Computed values

PdFeYSi₂(100) surface (#119), 7.9 Å thin film by PBEsol+DMFT -> calculated band gap 0.0 eV
aluminum monotelluride (#12) by rVV10 (remark: doubtful: it relaxed to a cell whose proportions differ from the given one's by over 8%) -> bulk modulus 26 GPa
CoNbTe₂ (#64) by DFT (r2SCAN) (remark: doubtful: it includes the strain energy of another functional's geometry) -> formation energy -0.4 eV per atom
PtTe (#166) by vdW-DF2 -> density of states within about 0.4 eV of the Fermi level 0.465 states/eV per atom
Nb₂ZrC₂(100) surface (#71), 9.7 Å thin film by hybrid DFT (HSE06) -> calculated band gap 0.0 eV
Sn₂MgSb₂ (#36) by DFT (r2SCAN) -> volume 29 Å³ per atom
TiAl3Cu12 (Fmm2) by PET-MAD-S 1.6 (machine-learned potential) -> volume 12 Å³ per atom
In₃Pt₂ (#164), Bi replacing In (6-fold site), 1 in every 18 substituted by DFT (r2SCAN) -> density of states within about 0.4 eV of the Fermi level 0.264 states/eV per atom
pyrite-type iron ditelluride by DFT (LDA) -> density of states within about 0.4 eV of the Fermi level 0.942 states/eV per atom
BiAu₂Mg (#123), neutral Au antisite on the Mg site, 32-atom cell, chemical potentials of the pure elements by hybrid DFT (HSE06) (remark: doubtful: it includes the strain energy of another functional's geometry) -> formation energy 1.3 eV
Rh₅AgSe₈ (#119), neutral Rh vacancy (4-fold site), 28-atom cell, chemical potentials of the pure elements by DFT-PBEsol -> formation energy 0.5 eV
Cu₂Ba₃O₅(010) surface (#71), 4.0 Å thin film by DFT (r2SCAN) -> calculated band gap 0.2 eV
NiPt₃ (#47) by DFT-PBEsol -> density of states within about 0.4 eV of the Fermi level 1.575 states/eV per atom, spin polarisation near the Fermi level -17.86 %, largest spin moment on one atom 0.576 μB
Mo₁₀Ta(110) surface (#12), 12.4 Å thin film by optPBE-vdW -> work function 4.2 eV
chalcopyrite-type CuPN₂, W replacing Cu, 1 in every 8 substituted by B3LYP -> calculated gap between filled and empty levels 0.000 eV
Na2ZrCl6 (R-3), sheet, 1 layer by evGW0@r2SCAN -> calculated band gap 8.3 eV
CaTi2O4-type magnesium aluminate, Au replacing Al, 1 in every 12 substituted by hybrid DFT (HSE06) -> calculated widest gap near the Fermi level 3.085 eV, calculated gap between filled and empty levels 1.856 eV
HfZrAg (I4mm), Ti substituting for Zr, 1 in 9 by r2SCAN+rVV10+SOC (remark: doubtful: it includes the strain energy of another functional's geometry) -> substitution energy 0.3 eV
ordered Ta₀.₅Nb₀.₅Ni₅ (#2) by PET-OMat-S (machine-learned potential) -> bulk modulus 201 GPa
SrAgAl2Si (Imm2), (010) surface, 4.4 Å film by DFT-PBEsol -> surface energy 1.0 J/m²
ordered CoIn₀.₂Al₀.₈(110) surface (#123), 4.0 Å thin film by DFT (r2SCAN) (remark: doubtful) -> work function 4.5 eV
Zr₃MgN₄ (#139) by hybrid DFT (HSE06) -> density of states within about 0.4 eV of the Fermi level 0.182 states/eV per atom
BeK₂O₂ (#14) by MACE-MPA-0 (machine-learned potential) -> volume 17 Å³ per atom
IrYCa(110) surface (#216), 7.1 Å thin film by N12-SX (remark: doubtful: the gap is so narrow that the bands may be crossed or inverted) -> calculated band gap 0.0 eV